Calculations on one Ru adatom at the A step of Cu(111), the step with a square microfacet with transition-state theory on r2SCAN+rVV10 (remark: this method missed its lab check on barriers; the adatom is metastable, as it's lower once it enters or rearranges the surface; the prefactor is assumed, and may be tenfold off; only a scale, as the barrier is under 3 kT) yield a push-out rate per path for descending the step at 400 °C of 1.2e+11 s⁻¹.